DFT results

* BiGaH2HfTi5 (P4/mmm, No. 123): PBEsol bulk modulus K 129 GPa
* BaNSbSr2 (P63/mmc, No. 194): r2SCAN bulk modulus K 42 GPa
* As5CdCuGe3 (P1, No. 1): r²SCAN+rVV10 bulk modulus K 70 GPa
* Na2Cd3SnO6 (Fddd): r2SCAN bulk modulus K 116 GPa